At the r2SCAN with HSE06 band edges level, a Si-on-P antisite defect in pseudocubic Si3P4 (P-43m) (at the defect's most favorable μ limit) shows an energy of defect formation with the Fermi level at the gap centre of 1.32 eV.
At the r2SCAN with HSE06 band edges level, Cd on Zn's site in CdZn7Se8 (F-43m) (site 4b at 0.5 0.5 0.5, in the growth that favours it most) shows an energy of defect formation with the Fermi level at the gap centre of 0.00 eV.
According to r2SCAN with HSE06 band edges, H in an interstitial position in quartz-type GaAsO4 (at the defect's most favorable μ limit) (remark: further charges may be stable) has an energy of defect formation with the Fermi level at the gap centre of 0.45 eV.
According to r2SCAN with HSE06 band edges, a Mg-site vacancy in monoclinic MgP4 (P2_1/c) (at the defect's most favorable μ limit) (remark: further charges may be stable) has an energy of defect formation with the Fermi level at the gap centre of 2.08 eV.
According to r2SCAN+rVV10 with HSE06 band edges, a Zr substitutional on Sc in rhombohedral ScI3 (R-3) (at the defect's most favorable μ limit) has an energy of defect formation with the Fermi level at the gap centre of 0.00 eV.
At the r2SCAN with HSE06 band edges level, a Sm substitutional on Na in tetragonal Na2UF8 (I4/mmm) (at the defect's most favorable μ limit) (remark: further charges may be stable) shows an energy of defect formation with the Fermi level at the gap centre of 0.47 eV.
At the r2SCAN with HSE06 band edges level, interstitial O in La3GaO6 (Cmc21) (in the growth that favours it most) (remark: further charges may be stable) shows an energy of defect formation with the Fermi level at the gap centre of 1.29 eV.
According to r2SCAN+rVV10 with HSE06 band edges, Hg vacancy in Cu2HgGeTe2Se2 (C2) (in the growth that favours it most) has an energy of defect formation with the Fermi level at the gap centre of 0.87 eV.
At the r2SCAN with HSE06 band edges level, an Y substitutional on Ca in orthorhombic CaP4O11 (Cmce) (at the defect's most favorable μ limit) (remark: further charges may be stable) shows an energy of defect formation with the Fermi level at the gap centre of 0.44 eV.
At the r2SCAN with HSE06 band edges level, P on S's site in Al2S3 (I41/amd) (site 16h at 0 0.02 0.41, in the growth that favours it most) (remark: further charges may be stable) shows an energy of defect formation with the Fermi level at the gap centre of 1.02 eV.
According to r2SCAN+rVV10 with HSE06 band edges, a Dy substitutional on Ca in monoclinic Ba2CaAl2P4 (C2/m) (at the defect's most favorable μ limit) has an energy of defect formation with the Fermi level at the gap centre of -0.22 eV.
According to r2SCAN+rVV10 with HSE06 band edges, an In-on-Al antisite defect in tetragonal InAlSb2 (I-42d) (at the defect's most favorable μ limit) has an energy of defect formation with the Fermi level at the gap centre of 0.04 eV.
At the r2SCAN with HSE06 band edges level, a Si-on-Ge antisite defect in trigonal GeSi3O8 (P3_221) (at the defect's most favorable μ limit) (remark: further charges may be stable; Its formation energy is below zero at every Fermi level, so either the crystal takes up this defect in bulk, or a competing phase that would limit it isn't listed) shows an energy of defect formation with the Fermi level at the gap centre of -0.42 eV.
According to r2SCAN with HSE06 band edges, a Eu substitutional on Ca in trigonal Sr2CaO3 (P-3m1) (at the defect's most favorable μ limit) has an energy of defect formation with the Fermi level at the gap centre of -0.67 eV.
According to r2SCAN with HSE06 band edges, N on O's site in Ti3W(PO4)6 (R3) (site 9b at 0.18 0.72 0.83, in the growth that favours it most) has an energy of defect formation with the Fermi level at the gap centre of 3.92 eV.
According to r2SCAN with HSE06 band edges, an O substitutional on P in CuPt-type InGaP2 (3a (0, 0, 0.62), allowed μi giving the lowest defect ΔHf) has an energy of defect formation with the Fermi level at the gap centre of 1.08 eV.
At the r2SCAN with HSE06 band edges level, interstitial N in tetragonal ZnCN2 (I-42d) (chemical potential limit: equilibrium with host decomposition phases) shows an energy of defect formation with the Fermi level at the gap centre of 3.68 eV.
At the r2SCAN with HSE06 band edges level, a Sc-site vacancy in monoclinic CaAgScS3 (P2_1/m) (at the defect's most favorable μ limit) (remark: further charges may be stable) shows an energy of defect formation with the Fermi level at the gap centre of -0.51 eV.
At the r2SCAN+rVV10 with HSE06 band edges level, a Mg-on-Cd antisite defect in tetragonal MgCd4Te5 (I-4m2) (Wyckoff site 4e at 0, 0, 0.4, growth conditions giving the lowest defect formation energy) shows an energy of defect formation with the Fermi level at the gap centre of 0.01 eV.
According to r2SCAN+rVV10 with HSE06 band edges, O vacancy in TmOI (P4/nmm) (in the growth that favours it most) (remark: further charges may be stable) has an energy of defect formation with the Fermi level at the gap centre of -0.23 eV.
At the r2SCAN+rVV10 with HSE06 band edges level, Si on Al's site in InAl4Sb5 (Imm2) (site 4d at 0 0.4 1.0, in the growth that favours it most) shows an energy of defect formation with the Fermi level at the gap centre of 0.98 eV.
At the r2SCAN with HSE06 band edges level, a N substitutional on O in spinel ZnGa2O4 (Fd-3m) (at the defect's most favorable μ limit) shows an energy of defect formation with the Fermi level at the gap centre of 2.65 eV.
At the r2SCAN with HSE06 band edges level, Cl on O's site in MgSO4·H2O (C2/c) (site 4e at 0 0.88 0.25, in the growth that favours it most) shows an energy of defect formation with the Fermi level at the gap centre of 2.89 eV.
According to r2SCAN with HSE06 band edges, interstitial Li in Ca2(Se2O5)(SeO3) (P-1) (in the growth that favours it most) (remark: further charges may be stable) has an energy of defect formation with the Fermi level at the gap centre of 1.20 eV.